Calculations on a substitutional gallium impurity at the arsenic site (GaAs) in Sb₂AsS₂ (C2/m) (x_Ga = 25%) with LDA yield a calculated largest energy gap near the Fermi level of 0.311 eV and a calculated ε(lowest unoccupied) − ε(highest occupied) of 0.311 eV.

Calculations on the (001) surface of Ta2MoO6 (P42/mnm) (12.8 Å film) with r2SCAN+rVV10 yield a workfunction of 3.8 eV.

Calculations on Cd substituting for Mg (site 2 of 3) in CaMg5Pt6 (Cmmm) (1 in 15) with r2SCAN yield a density of states within about 0.4 eV of the Fermi energy of 0.231 states/eV per atom.

With r2SCAN, we obtain for the (110) surface of Zr2Ru3PdSi3 (Amm2) (5.3 Å film) an average nearest-neighbor distance of 2.437 Å, a film thickness (nucleus to nucleus) of 4.723 Å and a minimum interatomic distance of 2.312 Å.

Calculations on a substitutional rhodium impurity at the cobalt site (RhCo) in CaCoSi (P4/nmm) (1 out of 8) with PBEsol yield a substitution energy E_sub of -0.7 eV.

With r2SCAN, we obtain for the (0 1 0) face of HfGe (Cmcm) (slab thickness = 10.0 Å) a density of states within about 0.2 eV of the Fermi energy of 0.536 states/eV per atom.

Calculations on Au4Cu2Zn3 (C2/m) with PBEsol yield a cell volume per atom of 15 Å³ per atom.

Calculations on the (1 0 0) face of ZrIn₃ (I4/mmm) (slab thickness = 8.4 Å) with r2SCAN yield an average nearest-neighbor distance of 3.023 Å, a film thickness (nucleus to nucleus) of 6.662 Å and a minimum interatomic distance of 2.987 Å.

Calculations on the (1 0 0) face of K₃InBr₄ (I4/mmm) (slab thickness = 16.3 Å) with HSE03 yield a calculated E_gap of 3.1 eV.

Calculations on the (101̄1) face of Rh₂Co₃ (R3̄m) (slab thickness = 11.2 Å) with PBEsol yield a workfunction of 4.7 eV.

With r2SCAN+D3(BJ)-ATM, we obtain for Ca₂Pd₆Ga (C2/m) a density of states within about 0.2 eV of the Fermi energy of 0.323 states/eV per atom.

With r2SCAN+rVV10, we obtain for TiSnPtS₆ (Cm) a formation energy from the elements of -0.9 eV per atom.

Calculations on a neutral chromium vacancy (VCr) in NaLi₂CrO₄ (I4̄2m) (32-atom simulation cell) with r2SCAN yield a total magnetic moment per cell of 4.002 μB and a largest atomic spin magnetic moment of 0.656 μB.

With mBEEF, we obtain for the (112̄0) face of Rb₃HCl₂ (P3̄m1) (slab thickness = 9.0 Å) (remark: doubtful: it includes the strain energy of another functional's geometry) a γ_surf of 0.3 J/m2.

With r2SCAN, we obtain for the (1 0 0) face of CuNiO₂ (C2/m) (slab thickness = 7.2 Å) (remark: doubtful) a workfunction of 4.6 eV.

With optB88-vdW, we obtain for a substitutional selenium impurity at the oxygen site (SeO) (4-fold site) in La₂Ni₂O₅ (C2/c) (1 out of 20) (remark: doubtful: the moment doesn't fit the electron count, so bands are partly filled on this k-mesh) a calculated ε(lowest unoccupied) − ε(highest occupied) of 0.000 eV.